First-principles data

At the r2SCAN+rVV10 level, Ba2TeSe5 (Cm) shows a mean atoms-in-molecules (AIM) charge on Ba of 1.48 e, a mean atoms-in-molecules (AIM) charge on Te of 0.25 e and a mean atoms-in-molecules (AIM) charge on Se of -0.64 e.
At the r2SCAN+U level, CuK4Si2O7 (P-1) shows an energy above the ground-state hull of 10 meV/atom and a mass per unit volume of 2.76 g cm⁻³.
According to r2SCAN meta-GGA, GaBiO3 (R3c) has a mean Bi Bader volume of 17.4 Å3, a mean Ga Bader volume of 7.1 Å3 and a mean O Bader volume of 12.0 Å3.
According to r2SCAN+rVV10, Sc2ZnTe4 (Fd-3m) has an atomic volume of 30 Å^3/atom.